Simulation summary

| formula | symmetry | system | theory | remark | result |
|---|---|---|---|---|---|
| Mg2SeTe | P3m1 | (11-20) surface, 8.8 Å film | r2SCAN meta-GGA | - | EA 3.03 eV |
| Cu2In | Cmcm | neutral Cu-on-In antisite, 36-atom cell | r2SCAN meta-GGA | - | average outward displacement of the defect's nearest neighbors -0.085 angstrom; maximum atomic displacement in the host lattice 0.350 angstrom |
| PbCd3S4 | Pm | neutral Cd-on-Pb antisite, 32-atom cell | DD-r²SCANH | - | theoretical maximum gap around the Fermi energy 2.365 eV; theoretical energy of the lowest unoccupied state relative to the highest occupied state 2.365 eV |
| MgCe2Si2 | P4/mbm | - | GGA-PBEsol | - | a-axis length 7.213 angstrom; cell parameter along the c axis 4.269 angstrom |
| Ba2PtSi | Amm2 | - | HSE06 hybrid DFT | - | electronic density of states near the Fermi level (within about 0.4 eV) 0.440 states/eV per atom |
| SrLa2 | I4/mmm | - | GGA-PBEsol | without LO-TO splitting | maximum zone-center phonon frequency (no LO-TO splitting) 105 cm-1 |
| GdPd2In | Fm-3m | Y substituting for Gd, 1 in 8 | GGA-PBEsol | - | ΔE_sub -0.17 eV |
| CuSO4 (copper sulfate) | - | N on the O site (N_O) (1-fold site) in a sheet, substitution level 1/16 | r2SCAN meta-GGA | not the ground state | net magnetic moment of the simulation cell (spin only) 3 Bohr magnetons; maximum site-projected spin moment 0.631 Bohr magnetons |